Simulation summary

| Crystal | Symmetry | Case | Functional | Remark | Result |
|---|---|---|---|---|---|
| Ti4CrWGa4 | P4/m, no. 83 | - | DFT (PBEsol) | - | total magnetic moment per atom 0.23 μB per atom |
| orthorhombic lanthanum indate | - | Lu-on-La substitution, 1 of 8 replaced | r2SCAN meta-GGA | - | lattice parameter a 5.927 angstrom; lattice parameter b 8.236 angstrom; c lattice constant 5.696 angstrom; doped-site bond distance d_avg, averaged over the 8 nearest neighbours 2.520 angstrom; relative change in mean atomic volume -1.234 % |
| Sr2Sc2O5 | C2/m, no. 12 | (010) face, 8.2 Å thick | HSE06 hybrid DFT | - | average nearest-neighbor distance ⟨d_NN⟩ 2.075 angstrom; slab thickness between the outermost nuclei 6.178 angstrom; minimum nearest-neighbour distance 1.900 angstrom |
| In8P4As3Sb | P3m1, no. 156 | neutral missing In atom (site 1 of 8), pure-element reservoirs, 48-atom supercell | DFT-LDA | doubtful: it includes the strain energy of another functional's geometry | formation enthalpy 4.10 eV |
| Ag9In2Bi | P4/mmm, no. 123 | neutral missing Ag atom (site 1 of 4), 24 atoms per supercell | HSE06 hybrid DFT | - | near-Fermi-level density of states (DOS, window half-width ≈ 0.4 eV) 0.283 states/eV per atom |
| tantalum diarsenide | I4/mmm, no. 139 | (101) face, 9.5 Å thick | HSE06 hybrid DFT | - | calculated electronic band gap 0.00 eV |
| Cs2K2ZnSb2 | R-3m, no. 166 | neutral missing Sb atom, pure-element reservoirs, 28-atom supercell | r²SCAN+D4 | - | formation enthalpy 2.91 eV |
| TiFeNiAl | F-43m, no. 216 | neutral missing Fe atom, pure-element reservoirs, 32-atom supercell | BLYP | doubtful: it includes the strain energy of another functional's geometry | formation enthalpy 0.08 eV |
| NaCaP | F-43m, no. 216 | (110) face, 4.7 Å thick | HSE06 hybrid DFT | - | conduction band minimum below the vacuum level 2.19 eV |
| Sc2N | R-3m, no. 166 | (11-20) face, 9.6 Å thick | DFT (PBEsol) | - | vacuum work function 3.12 eV |
| NbSn2S4Se2 | C2/m, no. 12 | 2D form, 3L | r2SCAN meta-GGA | - | vacuum work function 5.66 eV |
| Hg2Zn3S4Se | I-4m2, no. 119 | - | r²SCAN+D3(BJ)-ATM+SOC | - | harmonic mean of the directional hole effective masses 0.266 m_e |
| Mn3GaVSe8 | R3m, no. 160 | neutral missing Se atom (next to 1 Ga, 2 Mn and 1 V), pure-element reservoirs, 26-atom supercell | PET-OMat-S (machine-learned potential) | - | formation enthalpy 1.85 eV |
| Ag2GeS2Te | Imm2, no. 44 | (100) face, 8.3 Å thick | SG4 | doubtful: it includes the strain energy of another functional's geometry | specific surface energy 0.24 J/m2 |
| Nb2CrRu | P4/mmm, no. 123 | (110) face, 4.4 Å thick | DFT (PBEsol) | - | calculated electronic band gap 0.00 eV |
| Bi4As2Se3 | P-3m1 | Si substituting for As, 1 in 8 | r²SCAN+D3(BJ) | doubtful | substitution energy 1.53 eV |